compound, space group, case, measured, functional, remark, electron band mass [mₑ]
Ga10P8SbAs, Pm, -, -, GGA-PBE, doubtful: the gap is so narrow that the bands may be inverted, 0.07
Ga6TeSe2S3, -, sheet, -, r2SCAN meta-GGA, -, 0.20
Sn3SeO6, P-1, +1.6% biaxial strain in the (001) plane, -, DFT-LDA, -, 0.61
Zn4S3O, Cm, -2.4% (010) biaxial strain, -, PBE+D3(BJ), -, 0.19
ZrGeO4, Pmma, -, -, PBE+rVV10L, -, 0.41
Sr2MgSn2O7, P-421m, -, -, GGA-PBEsol, -, 0.38
PtZrS4, C2/m, uniaxially strained by -0.8% along [001], -, rVV10, -, 0.39
AlYO3, R32, "+2.4% [1-100] uniaxial strain, lateral dimensions fixed", -, GGA-PBEsol, -, 0.46
ordered Ga0.6Al0.4Sb, Imm2, -, -, GGA-PBEsol, -, 0.04
TiSiC2, P63mc, -, -, r2SCAN meta-GGA, -, 0.39
LiNa5S6, Amm2, +0.8% (010) biaxial strain, -, GGA-PBEsol, -, 0.34
MoWTe4, P-6m2, -, -, rVV10, -, 0.50
alpha-ZrNBr, -, using the ZrNI cell parameters, -, rVV10, -, 0.47
Al2LuLaO6, P4/mmm, P = 5 GPa, -, GGA-PBEsol, -, 0.48
Bi2AgS3Br, P2_1/m, uniaxially strained by -2.4% along [100], -, GGA-PBEsol, -, 0.34
AlGa2InO6, Cm, -1.6% (001) biaxial strain, -, GGA-PBE, -, 0.24
GeSi2N4, Pm, "(100) plane strained biaxially by -3%, remaining dimensions unchanged", -, GGA-PBEsol, -, 0.45
BiCa4SbO, I4mm, -, -, GGA-PBE, -, 0.21
TiHfPb2O6, Pmm2, -, -, rVV10+U, -, 0.32
Ti2ZrPb3O9, P4mm, +2.25% (001) biaxial strain, -, GGA-PBE, -, 0.92
TaScBa2O6, Pmm2, uniaxially strained by -1.5% along [100], -, GGA-PBEsol, -, 0.53
ordered In0.5Al0.5Se, Cm, uniaxially strained by -1% along [100], -, GLLB-SC, doubtful, 0.28
InB3N4, P-6m2, -, -, vdW-DF-cx, doubtful: the gap is so narrow that the bands may be inverted, 0.19
Bi2Te3, R-3m, -, "electron mass = 0.58 m_e (tetradymite, density-of-states)", optB86b-vdW, doubtful: the gap is so narrow that the bands may be inverted, 0.08